Computed values

* cubic CuAuBe2 (Fm-3m): DFT (r2SCAN) net magnetic moment μ 0.0 Bohr magnetons per atom
* Fe5CoNi4 (P4/m): DFT (r2SCAN) net magnetic moment μ 1.9 Bohr magnetons per atom
* Bi2Rh2O7 pyrochlore: DFT (r2SCAN) (remark: the magnetic order is undecided) net magnetic moment μ 0.0 Bohr magnetons per atom
* rhombohedral LiGeTe2 (R-3m): r²SCAN+rVV10 net magnetic moment μ 0.0 Bohr magnetons per atom
* rhombohedral SrZnOSe (R3m): rev-vdW-DF2 net magnetic moment μ 0.0 Bohr magnetons per atom
* tetragonal CuN3 (I41/amd): r²SCAN+rVV10 net magnetic moment μ 0.0 Bohr magnetons per atom
* orthorhombic RbMnZrF7 (Cmcm): r²SCAN+U+rVV10 (remark: the magnetic order is undecided) net magnetic moment μ 0.0 Bohr magnetons per atom
* trigonal MgZnSbI (P-3m1): DFT (r2SCAN) net magnetic moment μ 0.0 Bohr magnetons per atom
* triclinic NH4Zn4RhZr3F24 (P1): r²SCAN+rVV10 net magnetic moment μ 0.0 Bohr magnetons per atom
* monoclinic ordered Hf0.5Zr0.5O2 (Pc): hybrid DFT (HSE06) net magnetic moment μ 0.0 Bohr magnetons per atom
* NaSbTeO6 (P321): r²SCAN+rVV10 net magnetic moment μ 0.0 Bohr magnetons per atom
* orthorhombic SiC (Pnma): hybrid DFT (HSE06) net magnetic moment μ 0.0 Bohr magnetons per atom